Calculated properties

formula	case	method	remark	result
dissociation of adsorbed H2 into 2 adsorbed H on Al/Ni-terminated NiAl(110) precovered with I at 7.5 atoms/nm²	supercell area of 0.94 nm²	harmonic transition-state theory on RPBE//rev-vdW-DF2	getting through the layer probably has a higher barrier	log10 of the forward rate constant in s⁻¹ (200 °C) 2.3; log10 of the forward rate constant in s⁻¹ (300 °C) 3.7; log10 of the forward rate constant in s⁻¹ (400 °C) 4.6; log10 of the backward rate constant in s⁻¹ (300 °C, per site at unit coverages) 10.4; log10 of the reaction probability per collision from the gas (300 °C, if the layer doesn't block it) -8.8
the reaction RhCl(PF3)* → Rh(PF3)* + Cl* on Rh(100)	-	harmonic transition-state theory on optB88-vdW//rev-vdW-DF2	the same calculation in rev-vdW-DF2 missed its lab check on barriers	log10 of the forward rate constant in s⁻¹ (200 °C) 11.4; log10 of the forward rate constant in s⁻¹ (300 °C) 11.5; log10 of the forward rate constant in s⁻¹ (400 °C) 11.6
splitting of surface-bound SiHCl3 into adsorbed SiCl3 and one hydrogen adatom on the silicon-terminated (110) face of Mo3Si precovered with 8.9 chlorine atoms per square nanometer	supercell area of 1.35 nm²	harmonic transition-state theory on r2SCAN+rVV10//rev-vdW-DF2	the same calculation in rev-vdW-DF2 missed its lab check on clean surfaces' barriers; the layer rearranges into a higher form than its reference, and a lower one may exist; DFT didn't follow the whole path; may be too fast, as any rise to the separated fragments isn't counted	log10 of the forward rate constant in s⁻¹ (200 °C) -18.0; log10 of the forward rate constant in s⁻¹ (300 °C) -12.9; log10 of the forward rate constant in s⁻¹ (400 °C) -9.3; log10 of the reaction probability per collision from the gas (300 °C, if the layer doesn't block it) -25.7
reaction Ir(MeCp)(cod)* + O* → Ir(cyclo[C(CH2)CHCHCHCH])(cod)* + OH* on Ir(100)	cod: 1,5-cyclooctadiene	harmonic transition-state theory on rev-vdW-DF2	this method missed its lab check on barriers	log10 of the forward rate constant in s⁻¹ (200 °C, per site at unit coverages) 8.8; log10 of the forward rate constant in s⁻¹ (300 °C, per site at unit coverages) 9.4; log10 of the forward rate constant in s⁻¹ (400 °C, per site at unit coverages) 9.8
elementary step CH3OH* → CH3O* + H* on O-covered Mo(110) with 10.7 preadsorbed O atoms per nm²	supercell area of 1.12 nm²	harmonic transition-state theory on r2SCAN+rVV10//rev-vdW-DF2	the same calculation in rev-vdW-DF2 missed its lab check on clean surfaces' barriers; the layer has a lower arrangement that the search missed	log10 of the forward rate constant in s⁻¹ (200 °C) 6.6; log10 of the forward rate constant in s⁻¹ (300 °C) 7.6; log10 of the forward rate constant in s⁻¹ (400 °C) 8.4
the reaction Hf(MeCp)(NH)* + H* → Hf(NH)* + MeCpH* on Hf/N-terminated HfN(100)	MeCpH: 1-methylcyclopentadiene	harmonic transition-state theory on RPBE//rev-vdW-DF2	the saddle is only one stage's, and another may be higher; a lower path, on which other bonds change too, may exist; DFT didn't follow the whole path	log10 of the forward rate constant in s⁻¹ (200 °C, per site at unit coverages) -16.7; log10 of the forward rate constant in s⁻¹ (300 °C, per site at unit coverages) -11.8; log10 of the forward rate constant in s⁻¹ (400 °C, per site at unit coverages) -8.3; log10 of the backward rate constant in s⁻¹ (300 °C, per site at unit coverages) 7.0
the reaction Ru(C2H5)Cp(CO)2* → RuCp(CO)2* + C2H5* on Ru(0001) precovered with 5.0 O per nm²	1.59 nm² cell	harmonic transition-state theory on RPBE//rev-vdW-DF2	the barrier may be too high, as the path starts above the reactants' lowest state; may be too fast, as any rise to the separated fragments isn't counted; the reactant is unbound in this method, so this means little	log10 of the forward rate constant in s⁻¹ (200 °C) 3.1
reaction CH3* → CH2* + H* on Al/Rh-terminated RhAl(110) with 7.9 CH3 per nm² preadsorbed	supercell area of 1.01 nm²	harmonic transition-state theory on optB88-vdW//rev-vdW-DF2	the same calculation in rev-vdW-DF2 missed its lab check on clean surfaces' barriers	log10 of the forward rate constant in s⁻¹ (200 °C) 4.6; log10 of the forward rate constant in s⁻¹ (300 °C) 6.0; log10 of the forward rate constant in s⁻¹ (400 °C) 7.1; log10 of the backward rate constant in s⁻¹ (300 °C, per site at unit coverages) 8.0
on-surface decomposition of Al(N(CH3)2)3I* to Al(N(CH3)2)3* and I* on D0₂₃ ZrAl3(110) with Al termination	-	harmonic transition-state theory on RPBE//rev-vdW-DF2	-	log10 of the forward rate constant in s⁻¹ (200 °C) 5.9; log10 of the forward rate constant in s⁻¹ (300 °C) 7.1; log10 of the forward rate constant in s⁻¹ (400 °C) 7.9; log10 of the backward rate constant in s⁻¹ (300 °C, per site at unit coverages) 1.7
the reaction Zr(CH3O)(MeCp)* → Zr(MeCp)* + CH3O* on Si-terminated ZrSi2(021) (axes c < a < b)	-	harmonic transition-state theory on optB88-vdW//rev-vdW-DF2	the same calculation in rev-vdW-DF2 missed its lab check on barriers	log10 of the forward rate constant in s⁻¹ (200 °C) 6.0; log10 of the forward rate constant in s⁻¹ (300 °C) 7.3; log10 of the forward rate constant in s⁻¹ (400 °C) 8.2; log10 of the backward rate constant in s⁻¹ (300 °C, per site at unit coverages) 4.1
F transfer from adsorbed SiClF to the Mo/Si-terminated tetragonal MoSi2(110) surface to give SiCl* and F*	-	harmonic transition-state theory on rev-vdW-DF2	this method missed its lab check on barriers	log10 of the forward rate constant in s⁻¹ (200 °C) 3.5; log10 of the forward rate constant in s⁻¹ (300 °C) 5.1; log10 of the forward rate constant in s⁻¹ (400 °C) 6.3; log10 of the backward rate constant in s⁻¹ (300 °C, per site at unit coverages) 7.5
the reaction Cu(hfac)(vtms)* → Cu(vtms)* + hfac* on Al-terminated θ-CuAl2(001) precovered with 5.5 C2H5 per nm²	1.83 nm² cell, hfac: hexafluoroacetylacetonate, vtms: vinyltrimethylsilane, SiC5H12	harmonic transition-state theory on optB88-vdW//rev-vdW-DF2	the same calculation in rev-vdW-DF2 missed its lab check on clean surfaces' barriers; the surface itself rearranges; it may split as it lands; the layer rearranges into a higher form than its reference, and a lower one may exist; no saddle was found on the path; may be too fast, as any rise to the separated fragments isn't counted	log10 of the forward rate constant in s⁻¹ (200 °C) -0.9; log10 of the forward rate constant in s⁻¹ (300 °C) 1.2; log10 of the forward rate constant in s⁻¹ (400 °C) 2.8
the reaction Co(iPr-dad)2* → Co(CH3CH(CH3)NCHCNCH(CH3)CH3)(iPr-dad)* + H* on Si-terminated CoSi2(111) precovered with 0.7 iPr-dad per nm²	1.49 nm² cell, iPr-dad: 1,4-diisopropyl-1,4-diazabutadiene	harmonic transition-state theory on r2SCAN+rVV10//rev-vdW-DF2	the same calculation in rev-vdW-DF2 missed its lab check on clean surfaces' barriers; may be too fast, as any rise to the separated fragments isn't counted	log10 of the forward rate constant in s⁻¹ (200 °C) -1.1; log10 of the forward rate constant in s⁻¹ (300 °C) 1.0; log10 of the forward rate constant in s⁻¹ (400 °C) 2.5
CH3CH(CH2)CH3 ligand loss, Al(CH3CH(CH2)CH3)2(C5H4Et)(ads) → Al(CH3CH(CH2)CH3)(C5H4Et)(ads) + CH3CH(CH2)CH3(ads), on the mixed Al/Ir-terminated IrAl(110) surface	-	harmonic transition-state theory on rev-vdW-DF2	this method missed its lab check on barriers; an adsorbate's ring lies on the surface, and has nearly left its metal; only an estimate, as no saddle converged	log10 of the forward rate constant in s⁻¹ (200 °C) 7.5; log10 of the forward rate constant in s⁻¹ (300 °C) 8.6; log10 of the forward rate constant in s⁻¹ (400 °C) 9.3; log10 of the backward rate constant in s⁻¹ (300 °C, per site at unit coverages) 4.1
AlH2(CH3)_ads → AlH(CH3)_ads + H_ads on aluminum-terminated Ni2Al3(10-11)	-	harmonic transition-state theory on RPBE//rev-vdW-DF2	-	log10 of the forward rate constant in s⁻¹ (200 °C) 10.4; log10 of the forward rate constant in s⁻¹ (300 °C) 10.9; log10 of the forward rate constant in s⁻¹ (400 °C) 11.3; log10 of the backward rate constant in s⁻¹ (300 °C, per site at unit coverages) 9.4; log10 of the reaction probability per collision from the gas (300 °C) 0.0
the reaction cyclo[CH(SiI2)CHCHCHCH]* → cyclo[CH(SiI)CHCHCHCH]* + I* on Si-terminated C49-TiSi2(021) (axes a < c < b)	-	harmonic transition-state theory on rev-vdW-DF2	this method missed its lab check on barriers	log10 of the forward rate constant in s⁻¹ (200 °C) 12.0; log10 of the forward rate constant in s⁻¹ (300 °C) 12.3; log10 of the forward rate constant in s⁻¹ (400 °C) 12.4; log10 of the backward rate constant in s⁻¹ (300 °C, per site at unit coverages) 3.1